First-principles data

* isolated Ir(ads) at step B (triangular microfacet) of Re(0001): PBEsol E(step foot) − E(terrace) -0.826 eV
* lone Fe adatom at a square-microfaceted A step on Co(0001): r2SCAN+rVV10 E(step foot) − E(terrace) -0.512 eV
* lone Zn adatom at a square-microfaceted A step on Cu(111): RPBE E(step foot) − E(terrace) -0.372 eV
* a single Zn adatom at a close-packed step of Ag(100): RPBE E(step foot) − E(terrace) -0.162 eV